Simulation summary

| crystal | space group | theory | result |
|---|---|---|---|
| Ni12Si3V | No. 123 | r²SCAN with spin–orbit coupling | magnetic anisotropy constant 0.0004 MJ/m³; magnetic anisotropy energy 0.0004 meV per magnetic atom |
| Cu3Ni3Se8 | No. 166 | r²SCAN with spin–orbit coupling | magnetic anisotropy constant 0.15 MJ/m³; magnetic anisotropy energy 0.080 meV per magnetic atom |
| Fe3GeSc2 | No. 194 | r²SCAN with spin–orbit coupling | magnetic anisotropy constant 0.23 MJ/m³; magnetic anisotropy energy 0.042 meV per magnetic atom |
| Co9Si2Y | No. 141 | r²SCAN with spin–orbit coupling | magnetic anisotropy constant 0.28 MJ/m³; magnetic anisotropy energy 0.029 meV per magnetic atom; magnetic anisotropy field 0.70 T; magnetic hardness parameter 0.59; bound on the energy product 206 kJ/m³ |
| CaFeLa2Mg | No. 123 | r²SCAN with spin–orbit coupling | magnetic anisotropy constant -0.29 MJ/m³; magnetic anisotropy energy -0.28 meV per magnetic atom |
| MnPV | No. 62 | r²SCAN with spin–orbit coupling | magnetic anisotropy constant 0.030 MJ/m³; magnetic anisotropy energy 0.0067 meV per magnetic atom |
| MoPt12Al3 | P4/mmm | r²SCAN with spin–orbit coupling | magnetic anisotropy constant 0.17 MJ/m³; magnetic anisotropy energy 0.26 meV per magnetic atom |
| YCoPd2Ga4 | R-3m | r²SCAN with spin–orbit coupling | magnetic anisotropy constant 0.016 MJ/m³; magnetic anisotropy energy 0.013 meV per magnetic atom |
| MnNiPd14 | No. 123 | r²SCAN with spin–orbit coupling | magnetic anisotropy constant -0.58 MJ/m³ |
| TaVC2 | R-3m | r²SCAN with spin–orbit coupling | magnetic anisotropy constant 0.036 MJ/m³; magnetic anisotropy energy 0.0092 meV per magnetic atom |
| CuFePd4 | No. 65 | r²SCAN with spin–orbit coupling | magnetic anisotropy constant 0.19 MJ/m³ |
| Ru6V5Zn | No. 65 | r²SCAN with spin–orbit coupling | magnetic anisotropy constant 0.022 MJ/m³; magnetic anisotropy energy 0.0072 meV per magnetic atom |